Simulation summary

Sb3InTe6 in R3m was studied in r2SCAN+D3(BJ), where its average volume per atom equals 32.3 A^3/atom.